Computed values

When monoclinic Al₅Zn₂(0 0 1) surface in C2/m (8.3 Å film) is calculated with PBE, the mean NN distance is 2.725 Å, the z_max − z_min of the slab's atomic positions is 6.987 Å and the separation of the closest pair of atoms is 2.687 Å.